formula	symmetry	case	functional	remark	VBM depth below vacuum [eV]
AlBiBa2S5	Cmc21	(010) slab, S termination above S, from the bulk band edges	r2SCAN+rVV10	-	6.38
BaLaCuS3	Pnma	(100) surface, ending in half a plane of Cu over S, Ba, S, S, La, La, S, S, Ba, S and 2 Cu, from the bulk band edges	r2SCAN meta-GGA	-	4.31
Ta3LuO9	P21/m	(10-2) slab, 2 O termination above 2 O and O, from the bulk band edges	HSE06 hybrid DFT	-	8.72
CdMg4Te5	P3m1	(10-10) slab, Mg5Te5 termination above Mg3Cd2Te5, from the bulk band edges	r2SCAN+rVV10	-	5.81
KNaNdNbO5	P4/nmm	(001) surface, ending in half a plane of K over O, from the bulk band edges	HSE06 hybrid DFT	4f levels left out	5.09
double perovskite MoCaSr2O6	-	(010) slab, O termination above O and Sr, from the bulk band edges	HSE06 hybrid DFT	-	7.33
gurimite (barium orthovanadate)	-	(10-11) slab, a half-occupied layer of Ba termination above Ba and O, from the bulk band edges	r2SCAN meta-GGA	-	4.87
Sr6CaZrB6O18	R-3	(10-11) slab, Sr termination above 2 O, from the bulk band edges	r2SCAN meta-GGA	-	4.84
VMgO3	Cmcm	(010) slab, O termination above MgV, from the bulk band edges	r2SCAN meta-GGA	-	5.62
double perovskite FeCa2SbO6	-	(001) slab, Ca2O2 termination above 2 O, from the bulk band edges	HSE06 hybrid DFT	-	5.02
As2SeS2	P21/c	(110) slab, a half-occupied layer of S termination above As, a half-occupied layer of S, As, S, As, a half-occupied layer of S and Se, from the bulk band edges	HSE06 hybrid DFT	-	6.02
Cr4GaNiSe8	F-43m	(111) slab, a half-occupied layer of Cr termination above Ga, from the bulk band edges	r2SCAN meta-GGA	-	4.97
Cu3TaTe4	P-43m	(111) surface, ending in Ta over Te, from the bulk band edges	HSE06 hybrid DFT	-	4.18
Cd4Te3Se	Pmm2	(010) slab, CdTe termination above CdSe, from the bulk band edges	r2SCAN+rVV10	-	5.57
CaSn2O4	Imma	(001) surface, ending in Sn over 2 O, from the bulk band edges	r2SCAN meta-GGA	-	3.63
Y3SbO7	Cmcm	(001) slab, Y2O3 termination above 2 O, from the bulk band edges	r2SCAN meta-GGA	-	4.77
copper germanate	R-3	(10-11) slab, Cu termination above 2 O, from the bulk band edges	HSE06 hybrid DFT	-	7.75
Nd3NaGeS7	P63	(11-20) slab, Nd termination above S, from the bulk band edges	r2SCAN meta-GGA	4f levels left out	4.77
zinc azide	P21/c	(011) slab, N (out of 3 N) termination above N, N, 2 N (out of 3 N) and N, from the bulk band edges	r2SCAN+rVV10	-	7.41
Hg3MgTe4	Pmn21	(100) slab, MgHgTe2 termination above Hg2Te2, from the bulk band edges	r2SCAN+rVV10	-	5.19
SnZn2GeAs4	I-4	(001) slab, a half-occupied layer of As termination above ZnGe, from the bulk band edges	r2SCAN meta-GGA	-	5.17
GaCuTeS	Cc	(110) slab, Cu termination above Te, from the bulk band edges	r2SCAN meta-GGA	-	4.96
Sb4Se3S3	P21/m	(001) slab, Se termination above Sb and S, from the bulk band edges	r2SCAN+rVV10	-	5.42
BaAl2O7B2	R32	(0001) slab, a half-occupied layer of Ba termination above O3B, from the bulk band edges	HSE06 hybrid DFT	-	5.21
Cd2OS	I-42d	(101) slab, a half-occupied layer of Cd termination above S, from the bulk band edges	HSE06 hybrid DFT	-	6.48
CsNO3	P31	(11-20) surface, ending in 2 O over O and Cs3N2O, from the bulk band edges	HSE06 hybrid DFT	-	7.28
monoclinic lithium hexafluorotitanate(III)	-	(110) slab, F (out of 4 F) termination above Li, from the bulk band edges	r2SCAN+U	-	4.87
Mg3Nb6O11	P-3m1	(0001) surface, ending in half a plane of Mg over Mg and 3 O, from the bulk band edges	r2SCAN meta-GGA	-	3.33
SnRuTe	P21/c	(100) surface, ending in Sn over Ru, from the bulk band edges	HSE06 hybrid DFT	-	4.50
Sn2Cd2As3P	C2	(001) slab, a half-occupied layer of As termination above Cd, from the bulk band edges	r2SCAN+rVV10	-	4.75
RuSeS	P213	(111) slab, 3 S termination above Se, from the bulk band edges	r2SCAN meta-GGA	-	6.23
CaSiTeO6	P312	(0001) slab, a half-occupied layer of Ca termination above 3 O, from the bulk band edges	r2SCAN meta-GGA	-	5.08